We ran hybrid DFT (HSE06) on Li3Mg2PdO6 in C2/m and found that its calculated band-gap energy is 0.00 eV.
When Bi₃AuO₆ (bismuth gold oxide) in P2/m, No. 10 is calculated with hybrid DFT (HSE06), the calculated band-gap energy is 2.37 eV.
We ran DFT (r2SCAN) on MgPt2Cu in P4/mmm and found that its calculated band-gap energy is 0.00 eV.
We ran hybrid DFT (HSE06) on PtTiSe₄ (platinum titanium selenide) in P2/m, No. 10 and found that its calculated band-gap energy is 0.46 eV.
We ran hybrid DFT (HSE06) on NiO₄F₂ in Pca2₁, No. 29 and found that its calculated band-gap energy is 3.12 eV.
We ran DFT (r2SCAN) on NbWFe4 in F-43m and found that its calculated band-gap energy is 0.00 eV.
When Ba₂PbCeO₆ (barium lead cerium oxide) in R3̄, No. 148 is calculated with hybrid DFT (HSE06), the calculated band-gap energy is 3.69 eV.
We ran hybrid DFT (HSE06) on PbHf₃O₈ (lead hafnium oxide) in P2, No. 3 and found that its calculated band-gap energy is 3.94 eV.
We ran hybrid DFT (HSE06) on α-manganese arsenide and found that its calculated band-gap energy is 0.00 eV. Experimentally, it has a band gap of 0 eV (metallic, no gap).
When BaSnO2 in P21/c is calculated with hybrid DFT (HSE06), the calculated band-gap energy is 2.22 eV.
When TlScTe₂ (thallium scandium telluride) in P6₃/mmc, No. 194 is calculated with hybrid DFT (HSE06), the calculated band-gap energy is 0.52 eV.
When CsCl-type cesium fluoride in Pm3̄m, No. 221 is calculated with hybrid DFT (HSE06), the calculated band-gap energy is 7.99 eV. Experimentally, CsF (rocksalt, Fm-3m) has a band gap of 9.9 eV.